## CaPdF4 (I4/mcm, tetragonal), Sc_Ca, 1 in 4
PBEsol results
ΔE_sub: -0.2 eV

## Ba2Au3Si (Pmm2), Ag substituting for Au (next to 2 Si), 1 in 12
PBEsol results
ΔE_sub: 0.8 eV

## Zr3Nb2MoN6 (P3m1), Ta substituting for Nb (site 2 of 2), 1 in 8
r2SCAN+SOC results
remark: doubtful: it includes the strain energy of another functional's geometry
ΔE_sub: 0.1 eV

## PdFeCl4 (I-4), Al substituting for Fe, 1 in 4
r²SCAN results
ΔE_sub: -2.3 eV

## Cd2Hg5Te7 (I-4m2), Zn substituting for Hg (site 1 of 3), 1 in 10
PET-MAD-S 1.6 (machine-learned potential) results
ΔE_sub: -0.7 eV

## Sc2VNi9 (P4/mmm, tetragonal), W_V, 1 in 4
PET-MAD-S 1.6 (machine-learned potential) results
ΔE_sub: 0.7 eV

## Ti3Cu4 (I4/mmm), Mg substituting for Ti (10-fold site), 1 in 15
r2SCAN+rVV10 results
ΔE_sub: 0.4 eV

## InGaAlSb3 (Amm2, orthorhombic), Zn_Al, 1 in 4
r²SCAN results
ΔE_sub: 0.1 eV

## AlB2P2As (C2, monoclinic), Se_P (next to 2 Al and 2 B), 1 in 12
r2SCAN+rVV10 results
ΔE_sub: 0.5 eV

## La4Au3Ag (Pm), Zn substituting for Ag, 1 in 4
HSE06 results
ΔE_sub: 0.1 eV

## NaMnBi (P4/nmm, tetragonal), As_Bi, 1 in 8
HSE06 results
remark: doubtful: it includes the strain energy of another functional's geometry
ΔE_sub: -0.6 eV

## Zr2Se (P63/mmc), Cl substituting for Se, 1 in 8
PET-OMat-S (machine-learned potential) results
ΔE_sub: 0.6 eV

## ordered Ta0.25Nb1.75N (P3m1, trigonal), C_N (site 2 of 4), 1 in 16
SevenNet-0 (machine-learned potential) results
ΔE_sub: 0.6 eV

## YHfZn2 (P4/mmm, tetragonal), Cd_Zn, 1 in 16
r²SCAN results
ΔE_sub: 0.4 eV

## Cs2CuBrCl6 (I4/mmm, tetragonal), I_Br, 1 in 4
r²SCAN results
ΔE_sub: -0.2 eV

## Al2SiO5 (Pnnm, orthorhombic), Pb_Al (5-fold site), 1 in 8
mBEEF results
remark: doubtful: it includes the strain energy of another functional's geometry
ΔE_sub: 8.5 eV